When Fe3Zn (space group I4/mmm) is calculated with PBEsol+SOC, the electronic DOS in a window of about ±0.2 eV centered on the Fermi energy is 0.715 states/eV per atom, the highest spin magnetic moment among all atomic sites is 2.366 μ_B, the largest single-atom μ_orb (magnitude) is 0.070 μ_B and the structural energy difference relative to the Fm-3m form is -15.93 meV per atom.